When orthorhombic Hg3CdS2Se2 (space group Cmm2) (on the lattice of Hg3ZnS2Se2) is calculated with r²SCAN, the mean distance to the closest neighbouring atom is 2.532 Å and the average nearest-neighbor distance at the 4-coordinate Cd site is 2.548 Å.
When rock-salt SrO (space group Fm-3m) (+1.6% biaxial strain in the (001) plane) is calculated with DFT-LDA, the lowest optical phonon frequency at Γ (imaginary shown as negative) is 180.8 1/cm, the ε_∞ (isotropic average) is 3.858, the orientationally averaged refractive index in the long-wavelength limit is 1.964 and the n_e − n_o is 0.005. In experiments on unstrained SrO (Fm-3m), the refractive index is 1.87 (average index). In experiments on unstrained SrO (rock-salt, Fm-3m), the electronic permittivity is 3.45.
We ran RPA@r2SCAN on tetragonal LaIr5Al2 (space group I4/mmm) and found that its ΔE_f is -0.53 eV/atom.
We ran DFT-LDA on tetragonal NbNiGe (space group P4/nmm) and found that its DOS within ~0.2 eV of E_F is 0.844 states/eV per atom.
When orthorhombic CsRbHgGeSe4 (space group I222) is calculated with WC, the m_e* is 0.46 m₀.
We ran r2SCAN+D3(BJ)-ATM on tetragonal ordered CdSe0.5S0.5 (space group P-4m2) (4 + 4 superlattice) and found that its cell volume per atom is 26.7 Å3/atom.
We ran PET-OMAD-S (machine-learned potential) on LaCu2Zn2 (space group I4/mmm) (+3% biaxial strain in the (110) plane, other dimensions held) and found that its lowest optical phonon frequency at Γ (imaginary shown as negative) is 81.80 1/cm.
We ran HSE on orthorhombic BaMgAg2Zn (space group Imm2) and found that its cell volume per atom is 25.4 Å3/atom.
We ran optB86b-vdW on trigonal Sr3SSe2 (space group P-3m1) (+1% uniaxial strain along [1-100]) and found that its calculated direct band gap is 2.707 eV.
We ran DD-r2SCANH on trigonal HfZr2SiC4 (space group P3m1) (+1.5% biaxial strain in the (11-20) plane, other dimensions held) and found that its calculated direct band gap is 1.653 eV.
When ZrCoNiZn (space group F-43m) (+1% uniaxial strain along [111]) is calculated with GGA-PBEsol (remark: without LO-TO splitting), the highest-frequency Γ mode without LO–TO splitting is 233 1/cm.
When TiZrMoSi6 (space group P2) is calculated with vdW-DF-cx (remark: doubtful: it includes the strain energy of another functional's geometry), the ΔE_f is -0.58 eV/atom.